## IrCo6 (space group P-6m2), manganese at the iridium position, doped with 16.7% manganese
PBEsol results
remark: doubtful
a-axis lattice constant: 2.523 angstrom
lattice parameter c: 27.91 angstrom
mean distance between the dopant and its 12 nearest neighbours: 2.522 angstrom
per-atom volume change ΔV/V_0: -1.416 %

## cubic BaFeO3 (space group Pm-3m), tin at the iron position, 1 out of 8
r2SCAN+rVV10 results
remark: doubtful
energy of substitution: -1.00 eV

## MgBeHg6S8 (space group F-43m)
revTPSS results
harmonic average of the effective mass of holes over crystal directions: 0.239 m₀

## (100)-oriented Sc2Ti2Ge2N surface (space group I4/mmm), 10.0 Å thick
HSE06 results
average DOS within approximately ±0.2 eV of the Fermi level: 0.574 states/eV per atom

## NaCu4Se2S2 (space group P3m1)
PBEsol results
remark: doubtful: the cell and its end members may not have kept one structure
enthalpy of mixing ΔH_mix from the P-3m1 end members NaCu4S4 and NaCu4Se4: 12.59 meV/atom

## Sc3Cu (space group Immm), neutral native copper interstitial, cell size N_atoms = 36
HSE06 results
average DOS within approximately ±0.4 eV of the Fermi level: 0.766 states/eV per atom

## Cd2GeAs4 (space group Pnma), mercury at the cadmium position, 1 out of 8
M06-2X results
computed largest energy gap near the Fermi level: 2.843 eV
computed E_gap (HOMO-LUMO): 2.843 eV

## (010)-oriented Y6CuSe3S2 surface (space group C2/m), 17.8 Å thick
r²SCAN results
surface formation energy: 1.00 J m-2

## Mg5Sc6Al (space group Cmmm), neutral missing scandium atom (next to 2 Al, 6 Mg and 6 Sc), 36-atom simulation cell, with respect to the elemental phases
r2SCAN+rVV10 results
remark: doubtful: it includes the strain energy of another functional's geometry
formation enthalpy: 1.90 eV

## (100)-oriented MgPb2SSe2 surface (space group Imm2), 4.1 Å thick
LDA results
remark: doubtful: it includes the strain energy of another functional's geometry
surface formation energy: 0.39 J m-2

## Ca3SbBr3 (space group Pm-3m)
SCAN0 results
computed largest energy gap near the Fermi level: 3.356 eV
computed E_gap (HOMO-LUMO): 3.356 eV

## titanium trisulphide (space group P21/m), cobalt at the titanium position, doped with 12.5% cobalt
r2SCAN+rVV10 results
computed largest energy gap near the Fermi level: 0.284 eV
computed E_gap (HOMO-LUMO): 0.284 eV
measured: undoped TiS3 (P21/m): band gap 1.3 eV